[PBEsol] Hf3Zr2TiN6 [P-3m1], P substituting for N (site 3 of 3), 1 in 24: ΔE_sub = 2.96 eV